Computed values

formula & case & method & remark & energy of the activated complex relative to the reactant in the gas phase [eV] \\
\hline
HCHO* → HCO* + H* on Ru(0001) with 0.6 p-cymene molecules per nm² preadsorbed & 1.59 nm² cell, cymene: p-cymene & r2SCAN+rVV10//rev-vdW-DF2 & the same calculation in rev-vdW-DF2 missed its lab check on clean surfaces' barriers; any barrier to entering the layer is left out & -1.57 \\